Calculated properties

We ran rev-vdW-DF2 on the dissociation step Mo(HF)(NH)(ad) → Mo(NH)(ad) + HF(ad) on β-Mo2N(001) with mixed Mo/N termination (remark: this method missed its lab check) and found that its energy barrier for the surface reaction from the adsorbed initial state is 0.37 eV.
When gaseous FeCl (name: iron monochloride) is calculated with ωB97X-D3(BJ) (remark: a ground state's spin is unsure), the Hirshfeld charge q(Fe) is 0.30 e, the Hirshfeld charge q(Cl) is -0.30 e, the net Hirshfeld spin population at the Fe site is 4.78 and the net Hirshfeld spin population at the Cl site is 0.22.
When solid Ga2(C8H18As)2(Et)4 (C8H18As has SMILES CC(C)(C)[As-]C(C)(C)C) (molecular crystal, space group P2/c, 2 formula units per primitive cell, hypothetical packing copied from the In analogue) is calculated with PBE0-D4//rev-vdW-DF2 (remark: the same calculation in rev-vdW-DF2 missed its lab check on differences between like compounds; melting and decomposition are ignored; this method overstates metal-organics' vapor pressures, on average over tenfold), the log10 VP (Pa, 25 °C) is -3.1, the log10 VP (Pa, 150 °C) is 3.2, the log10 VP (Pa, 200 °C) is 4.8, the log10 VP (Pa, 250 °C) is 6.0 and the T_sub(P_vap = 1 Torr) is 395 K.
When gaseous ZrCpBr (name: bromo(cyclopentadienyl)zirconium) is calculated with ωB97M-V//ωB97X-D3(BJ), the lowest-energy spin multiplicity is 3.
When a 3-atom Ru cluster on bare Si0.5Ge0.5(100), with buckled dimers (p(2×2)) (lowest form found, including any reaction with the surface) is calculated with rev-vdW-DF2 (remark: the same calculation in r2SCAN+rVV10 missed its lab check; may include a change of the surface itself; an atom lies within the surface; it reacts with the surface, and a lower structure may well be missing), the per-atom dissociation energy of the supported cluster into isolated adatoms is 1.24 eV, the ΔE per atom relative to bulk metal is 0.55 eV and the binding energy per atom relative to free atoms (positive = bound) is 6.61 eV.
When an O atom (bonded to 3 In and 1 Zn; 2.95 Å from the defect) at interstitial H (charge -1; as H on metal; nearest metals In at 1.8 Å, Zn at 2.3 Å, In at 2.8 Å, Zn at 3.0 Å and Zn at 3.1 Å) in amorphous oxide with a metal composition of In:Ga:Zn = 4:2:3 is calculated with r²SCAN (remark: not checked against measurements; a learned potential made the glass; usually not the lowest form at this charge; without the cell's charged background, about 0.2 eV higher per unit of positive charge; with the core hole its sign may differ), the O 1s binding energy shift in the initial-state approximation, relative to the O mean in the pristine film is 0.00 eV and the initial-state oxygen 1s core-electron binding energy minus that of the same atom without the defect is 0.06 eV.
We ran PBE0-D3(BJ) on the gas-phase reaction Rh(allyl)(CO)2 + NH3 → Rh(NH2)(CO)2 + propene and found that its modulus of the imaginary harmonic frequency of the transition structure is 784 cm-1, its d(N-H) of the breaking bond in the transition state is 1.477 Å, its d(Rh-C) of the breaking bond in the transition state is 3.474 Å, its internuclear distance of the partially formed C-H bond in the activated complex is 1.251 Å and its internuclear distance of the partially formed Rh-N bond in the activated complex is 2.055 Å.
We ran r2SCAN-D4//ωB97X-D3(BJ) on F-atom loss on electron ionization of gaseous IrF4 (products: IrF3⁺ + F + 2 e⁻) (remark: not checked against measurements; includes a large, rough spin-orbit shift; a ground state's spin is unsure) and found that its Eth (thermochemical, 0 K) is 14.92 eV.
When the aqueous cleavage of the Si-N bond of SiF3-NHSiH3 (a cluster model of silicon nitride) by HF2⁻ with NH4⁺ (3 further explicit waters, etchant at 1 mol/L, its parts already together, associative path) is calculated with ωB97M-V/SMD//B3LYP-D4 (remark: this method missed its lab check; rough, as its top isn't a saddle; ωB97M-V's Si-N barriers are far below those from measured etch rates), the ΔG‡ component at 25 °C from the electronic energy in vacuum is 5.3 kJ mol⁻¹, the continuum solvation term of the activation Gibbs energy ΔG‡ at 25 °C is 50.8 kJ mol⁻¹, the ZPE contribution to ΔG‡ at 25 °C is -13.7 kJ mol⁻¹, the thermal enthalpy contribution to ΔG‡ at 25 °C is 4.9 kJ mol⁻¹ and the contribution of the entropy of activation to ΔG‡ at 25 °C (−TΔS‡) is -13.2 kJ mol⁻¹.
We ran CCSD(T)//PBE0-D3(BJ) on the gas-phase reaction CF2CCHCCF → CFCCHCCF + F (remark: not checked against measurements) and found that its molar reaction enthalpy at 298 K is 457.4 kJ mol⁻¹.
We ran LC-ωPBE-D3(BJ)/SMD//B3LYP-D4 on the cleavage of the SiH-Si bond beneath the dimer of the H-capped Si9 cage model of Si(100) by HF2⁻ in water (3 further explicit waters, etchant at 1 mol/L, direct path with no adduct) (remark: this method missed its lab check; the change with temperature is unreliable; a lower path may exist) and found that its log10 of the reaction rate per bond in 1/s from the Eyring equation at 80 °C with 1 M etchant is -8.8.
When (111) cleavage through a layer of substitutional Zr on Al sites in Al [Fm-3m] (3.63 Zr per nm² or 1 per 4 primitive cells of the plane, neutral cell, cut between atomic planes 2.30 Å apart) is calculated with r²SCAN (remark: this method missed its lab check), the change in relaxed cleavage energy per zirconium atom (energy of segregation from the crystal to the cleaved surface, negative means embrittlement) is 0.19 eV and the relative change in relaxed work of separation with respect to the pure crystal is 5.9 %.
When the gas-phase reaction BiH2(SH) → BiH2 + SH is calculated with ωB97M(2)//PBE0-D3(BJ) (remark: not checked against measurements), the bond dissociation enthalpy, ΔH_298 is 225.6 kJ mol⁻¹.
When the reaction MoO(OH)Br2* → MoO2Br2* + H* on Mo(110) is calculated with harmonic transition-state theory on RPBE//rev-vdW-DF2, the log10 k_fwd (s⁻¹) at 200 °C is 9.5, the log10 k_fwd (s⁻¹) at 300 °C is 10.1, the log10 k_fwd (s⁻¹) at 400 °C is 10.6 and the log10(k_rev/s⁻¹) at 300 °C, per site at unit coverages is 0.2.
When an H atom (neighbours Zn at 1.59 Å (which has 3 O), Zn at 1.77 Å (3 O); nearest O at 2.84 and 2.90 Å) at an O vacancy holding two H (charge 0; as two H on metals; the missing O was bonded to 1 Ga and 3 Zn; nearest metals Zn at 1.7 Å, Zn at 1.9 Å, Zn at 2.5 Å, Ga at 3.1 Å and In at 3.4 Å) in amorphous InGaZnO4 is calculated with HSE06 on r2SCAN geometries (remark: such values missed their lab check, which had only other elements; a learned potential made the glass), the electric quadrupole coupling constant C_Q of the ²H nucleus is 0.053 MHz and the electric field gradient asymmetry parameter is 0.66.
We ran r²SCAN on an In atom (bonded to 5 O; to 6 O without the defect; 2.74 Å from the defect) at an O vacancy (charge +2; the missing O was bonded to 4 In; nearest metals In at 2.1 Å, In at 2.2 Å, In at 2.3 Å, In at 2.7 Å and In at 3.5 Å) in amorphous In2O3 (remark: not checked against measurements; a learned potential made the glass; the structure isn't a minimum in HSE06; includes a lasting rearrangement of the glass; without the cell's charged background, about 0.2 eV higher per unit of positive charge; with the core hole its sign may differ) and found that its In 1s binding energy shift in the initial-state approximation, relative to the In mean in the pristine film is -0.16 eV and its initial-state indium 1s core-electron binding energy minus that of the same atom without the defect is -0.13 eV.
We ran HSE on Mo-site vacancy in a freestanding trigonal-prismatic (2H) MoSe2 monolayer and found that its maximum stable defect charge q_max is 1 e and its minimum stable defect charge q_min is -1 e.
When the gas-phase dissociative electron attachment e⁻ + AsH2Et → AsHEt + H⁻ is calculated with CCSD(T)//ωB97X-D3(BJ) (remark: not checked against measurements), the Eth (thermochemical, 0 K) is 2.38 eV.
When gaseous RuH4 (name: ruthenium tetrahydride) is calculated with binary-encounter-Bethe (BEB) theory on Hartree-Fock orbitals with an ωB97M-V threshold (remark: not checked against measurements; Hartree-Fock's electronic state may differ from DFT's), the electron-impact ionization rate constant (Maxwellian EEDF, Te = 2 eV) is 4.3e-16 m³/s, the electron-impact ionization rate constant (Maxwellian EEDF, Te = 3 eV) is 2.9e-15 m³/s, the electron-impact ionization rate constant (Maxwellian EEDF, Te = 5 eV) is 1.6e-14 m³/s and the electron-impact ionization rate constant (Maxwellian EEDF, Te = 10 eV) is 7.1e-14 m³/s.
When the dissociation of adsorbed SiH3SiH into adsorbed SiH3 and SiH on the Si-terminated NiSi2(111) surface is calculated with RPBE//rev-vdW-DF2, the energy barrier for the surface reaction from the adsorbed initial state is 0.33 eV.
When Cu on C's site in C [Fd-3m] (net spin 2 μB at charge -1 and 1 μB at charge -2) is calculated with DD-r2SCAN (remark: such values missed their lab check), the relaxation energy in charge state -1, from the equilibrium geometry of charge state -2 is 0.16 eV, the S (q = -1, from the q = -2 geometry) is 3.2, the energy of the effective phonon mode at charge -1, 1D configuration coordinate for the -1/-2 transition is 48 meV, the relaxation energy in charge state -2, from the equilibrium geometry of charge state -1 is 0.16 eV, the S (q = -2, from the q = -1 geometry) is 3.2 and the energy of the effective phonon mode at charge -2, 1D configuration coordinate for the -1/-2 transition is 50 meV.
When [MoO(O2)2(H2O)2] in aqueous solution (pentagonal bipyramidal, singlet, ligand bound by 4 O; ligand, in any protonation state: peroxide) is calculated with B3LYP-D4/C-PCM with 12 explicit outer waters, the mean Mo–O_ligand bond distance is 1.950 Å, the average Mo=O bond length is 1.680 Å, the d_avg(Mo–OH₂) is 2.205 Å, the number of solute–outer water hydrogen bonds with the solute as donor is 4 and the number of solute–outer water hydrogen bonds with the solute as acceptor is 3.
When thermal ALD of Ni2Si on Ni-terminated δ-Ni2Si(100) (axes b < a < c) from NiCp2, then SiCl4, then H2 (doses: 10 Pa for 2 s then 100 Pa for 10 s then 100 Pa for 10 s, with 5 s purges) is calculated with a mean-field microkinetic model on r2SCAN+rVV10//rev-vdW-DF2 (worse than guessing on published processes) (remark: this model missed its lab check; the model has no sink for the precursor's carbon, so any that stays limits growth; no growth of Ni2Si; that may be false, as this functional puts deposition too far uphill; not yet steady), the net Ni deposition per ALD cycle at 100 °C is 0.00 atoms/nm² and the net Si deposition per ALD cycle at 100 °C is 0.0067 atoms/nm².
When the Zr(Hf)–O(i) center in monoclinic HfO2 [P2_1/c] (charge 0, on the O site with 3 Hf at 2.04 to 2.14 Å) is calculated with r²SCAN (remark: such values missed their lab check), the O 1s binding energy shift from the defect-free crystal in the initial-state approximation, for one atom 3.5 Å from the defect centre (highest value of 3 site types at this distance) is 0.08 eV, the O 1s EB(defective) − EB(pristine) in the initial-state picture for an atom 3.6 Å from the defect centre is -0.09 eV, the O 1s EB(defective) − EB(pristine) in the initial-state picture for an atom 3.9 Å from the defect centre is -0.02 eV and the O 1s EB(defective) − EB(pristine) in the initial-state picture for an atom 5.1 Å from the defect centre is 0.14 eV.
We ran r2SCAN + Boltzmann transport on F/Cu(100) (fcc Cu) at 7.8 F atoms/nm² after random deposition and annealing (mean of 2 samples, 102 Å² surface cell) (remark: this method missed its lab check) and found that its surface diffuseness 1 − p (0 = fully specular) is 0.375 and its Δρ·d per surface, thick-film limit is 4.28 μΩ cm nm.
When O3 on the TiN(111) surface with a full monolayer of O substituting for the next N layer (coverage 1.08 per nm², reacted: split into O (on Ti) and O2 (on Ti), 1 O-O bond opened) is calculated with rev-vdW-DF2 (remark: not checked against measurements; an idealized termination; other products may be lower), the E_ads for reactive adsorption from the gas phase (negative if exothermic) is -5.18 eV.
We ran ωB97M(2)//PBE0-D3(BJ) on the gas-phase reaction TaI5 + HF → TaFI4 + HI and found that its enthalpy change of the reaction at 298 K is -30.1 kJ mol⁻¹.
We ran RPBE//r2SCAN+rVV10 on the reaction Mg* + PMe3(g) → Mg(PMe3)* at a top Mg atom (originally bonded to 5 F) on MgF2(110) surface (1.58 nm² cell) (remark: not checked against measurements) and found that its ΔE_uptake of the ligand is -0.44 eV.
When the Zr(Al)–v(N) center in wurtzite AlN [P6_3mc] (in its lowest form at each charge) is calculated with HSE (remark: not checked against measurements), the (1−/0) defect level above the top of the valence band is 4.21 eV, the pressure derivative of the (0/-1) level position above the valence-band maximum is 7 meV/GPa and the rate of change with pressure of EC − ET for the (0/-1) level is 36 meV/GPa.
When an N atom (in C6H16NSi; bonded to 2 C and Si, and to Si of the surface) of reacted SiH3(NiPr2) (split into C6H16NSi (on Si) and H (on Si)) on bare (100)-oriented silicon surface with asymmetric dimers in a primitive (2×2) pattern (coverage 0.85 per nm²) is calculated with r2SCAN+rVV10 (remark: other products may be lower), the internuclear distance of the nitrogen-carbon bond is 1.53 Å, the internuclear distance of the nitrogen-silicon bond is 1.89 Å, the N–Si bond length to the surface is 2.00 Å and the z coordinate relative to the highest non-hydrogen atom of the slab without adsorbate is 1.6 Å.
We ran LDA on the 16-formula-unit anatase TiO2 cell containing 2 Er_Ti and 1 oxygen vacancy (V_O) (lowest arrangement found, stress-free) (remark: the same calculation in r2SCAN+rVV10 missed its lab check; the rutile cell can't hold a distortion that may lower it; the anatase cell is probably only metastable; these methods wrongly put other TiO2 phases below rutile) and found that its ΔE_tot w.r.t. the rutile-type phase is -20.7 meV per formula unit.
We ran r2SCAN+rVV10 on the reaction Al-O + HF → Al-F + H-O of one molecule with one Al-O bond in a-Al2O3 (at one 1.79 Å bond picked as typical, with the attacked Al bonded to 4 O, and the leaving O to 3 Al at angles of 125° and 134° to the bond) (remark: this method missed its lab check on reaction energies; a learned potential made the glass; other bonds change too; the search is unsure in glasses with a metal; the molecule falls apart with no barrier; the attacked bond doesn't fully break) and found that its ΔG_rxn (25 °C, each gas at 1 bar) is -0.47 eV, its ΔG_rxn (400 °C, each gas at 1 bar) is 0.14 eV and its ΔG_rxn (900 °C, each gas at 1 bar) is 0.93 eV.